DFT results

Calculations on BaCa2PAs (P4mm) (+1.6% biaxial strain in the (100) plane) with GGA-PBEsol yield a calculated VBM–CBM gap of 1.49 eV.